First-principles data

AgCuAl6 (space group Fm-3m), neutral O interstitial (O_i), 32-site supercell, all Δμ = 0 relative to the elemental phases by TM (remark: doubtful: it includes the strain energy of another functional's geometry) => ΔEf -3.53 eV
MoSn3S4Te4 (space group Cm), Bi atom occupying a Te lattice site (Bi_Te) (4-fold site), 1/8 substitution by DFT (r2SCAN) => lattice parameter a 13.65 angstrom, lattice constant b 8.060 angstrom, lattice parameter c 8.104 angstrom, mean dopant–neighbour distance over the 4 closest atoms 3.035 angstrom, relative change in volume per atom 2.604 %
NaO4I (space group C2/c), (001) slab, 8.8 Å thick film by DFT-PBEsol => conduction band minimum below the vacuum level 6.11 eV
NbGe2 (space group P3212), Bi atom occupying a Ge lattice site (Bi_Ge), 1/18 substitution by DFT (r2SCAN) => substitution energy 1.84 eV
AlB2 (space group P6/mmm), (11-20) slab, 7.5 Å thick film by WC (remark: doubtful: it includes the strain energy of another functional's geometry) => surface energy σ 2.25 J m-2
CdZn2O3 (space group P21), neutral O interstitial, 24-atom cell, from the pure elements by MACE-MPA-0 (machine-learned potential) => ΔEf 1.37 eV
IrAgBi2O8 (space group P2/m), neutral O vacancy (site 2 of 3), 24-atom cell, from the pure elements by DFT-PBEsol => ΔEf 1.53 eV
mcbirneyite (Cu3V2O8), Al atom occupying a Cu lattice site (Al_Cu) (4-fold site), 1/6 substitution by GAM => net μ_spin per cell 4 μ_B, maximum local spin moment 0.512 μ_B
SrV2O6 (space group C2/m), (010) surface, 7.3 Å film by r2SCAN+D3(BJ) => computed minimum direct band gap 2.955 eV
TaNb2VN4 (space group P-6m2), neutral missing vanadium atom (Va_V), 32-site supercell, all Δμ = 0 relative to the elemental phases by r2SCAN+rVV10 => ΔEf 4.36 eV
Y2Pt (space group Pnma), Pd atom occupying a Pt lattice site (Pd_Pt), 1/8 substitution by DFT (r2SCAN) => mean density of states in a window of roughly ±0.4 eV centred on EF 0.900 states/eV per atom
ordered Hf0.5Zr1.5N (space group Amm2), S atom occupying a N lattice site (S_N) (next to 1 Hf and 5 Zr), 1/8 substitution by hybrid DFT (HSE06) => mean density of states in a window of roughly ±0.4 eV centred on EF 0.334 states/eV per atom